Simulation summary

Compound	Symmetry	System	Theory	Remark	Formation energy E_f [eV]
tetragonal In4Sb3Se	I-42m	neutral In antisite on the Se site, 32-atom cell, μi = μi(pure element)	DFT (PBEsol)	-	0.46
Sc2IrCo3	R-3m	neutral Sc vacancy, 24-atom cell, from the pure elements	r2SCAN meta-GGA	-	0.11
tetragonal Ir2Ru7Nb3	P-4m2	neutral Ru vacancy (site 1 of 4), 48-atom cell, μi = μi(pure element)	r²SCAN+D3(BJ)-ATM	-	2.53
tetragonal Ga4Zn3Ba	P4/mmm	neutral Ga vacancy, 32-atom cell, μi = μi(pure element)	HSE06 hybrid DFT	doubtful: it includes the strain energy of another functional's geometry	0.99
monoclinic CaP2O4H4	C2/c	neutral H vacancy (site 1 of 2), 66-atom cell, μi = μi(pure element)	MACE-MPA-0+D3(BJ) (machine-learned potential)	-	1.42
tetragonal ordered BeZnS0.5Te1.5	P-4m2	neutral Te antisite on the Be site, 32-atom cell, μi = μi(pure element)	PET-OMAD-S (machine-learned potential)	-	2.90
Zr2CS MAX phase	P63/mmc	neutral S vacancy, 32-atom cell, from the pure elements	vdW-DF-C09	doubtful: it includes the strain energy of another functional's geometry	5.05
tetragonal PdPt3Sr2Si4	P-4m2	neutral Sr antisite on the Pt site (4-fold site), 30-atom cell, μi = μi(pure element)	optB88-vdW	doubtful: it includes the strain energy of another functional's geometry	3.37
orthorhombic CuAg5Sc6	Immm	neutral Sc vacancy (next to 7 Ag, 1 Cu and 6 Sc), 24-atom cell, μi = μi(pure element)	HSE06 hybrid DFT	doubtful: it includes the strain energy of another functional's geometry	2.03
tetragonal Ni4HfSi2	P4_2/mnm	neutral Ni vacancy, 28-atom cell, μi = μi(pure element)	r2SCAN meta-GGA	-	1.82
trigonal Al2WTi3C2	P3m1	neutral Al antisite on the C site (next to 6 Ti), 32-atom cell, μi = μi(pure element)	mBEEF	doubtful: it includes the strain energy of another functional's geometry	6.38
tetragonal GaCuPd6	P4/mmm	neutral Ga antisite on the Cu site, 32-atom cell, μi = μi(pure element)	r²SCAN+rVV10	-	-1.48
Ca8As5P	I-4	neutral Ca vacancy (site 2 of 2), 28-atom cell, from the pure elements	MS-PBEl	doubtful: it includes the strain energy of another functional's geometry	2.20
monoclinic BiLaRb2S4	P2/m	neutral Bi antisite on the La site, 32-atom cell, μi = μi(pure element)	r²SCAN+D4	-	5.09
trigonal BiSnSe	P3m1	neutral Bi vacancy (next to 3 Bi and 3 Se), 24-atom cell, μi = μi(pure element)	MACE-MPA-0 (machine-learned potential)	doubtful: it includes the strain energy of another functional's geometry	0.53
monoclinic ordered Ga0.5Al0.5As0.25Sb0.75	Pm	neutral Sb vacancy (site 6 of 6), 32-atom cell, μi = μi(pure element)	HSE06 hybrid DFT	doubtful: it includes the strain energy of another functional's geometry	3.20
trigonal ordered Mg0.5Cd0.5Se	P3m1	neutral Se vacancy (site 6 of 6), 48-atom cell, μi = μi(pure element)	OFR2	doubtful: it includes the strain energy of another functional's geometry	4.33
rhombohedral Sc8C3Se3O	R-3m	neutral interstitial Sc, 30-atom cell, μi = μi(pure element)	SevenNet-l3i5 (machine-learned potential)	-	2.19
monoclinic ordered Cd0.8Hg0.2S0.6Te0.4	Cm	neutral S vacancy (site 1 of 3), 30-atom cell, μi = μi(pure element)	mBEEF	doubtful: it includes the strain energy of another functional's geometry	2.83
monoclinic BiSn2SbSe5	Cm	neutral Se vacancy (site 4 of 5), 36-atom cell, μi = μi(pure element)	r²SCAN+D3(BJ)	doubtful: it includes the strain energy of another functional's geometry	1.80
orthorhombic Al4NP2As	Pmm2	neutral P vacancy (site 2 of 2), 32-atom cell, μi = μi(pure element)	r2SCAN meta-GGA	-	3.66
Ga6Al2N5As3	P1	neutral Ga-on-As antisite (site 2 of 3), 32-atom cell, from the pure elements	r2SCAN meta-GGA	-	1.54
rhombohedral LaSAt	R-3m	neutral interstitial La, 24-atom cell, μi = μi(pure element)	rVV10	-	1.10
Ba4SrSn3O12	Im-3m	neutral O vacancy (next to 2 Sn), 40-atom cell, from the pure elements	DFT (PBEsol)	-	-0.80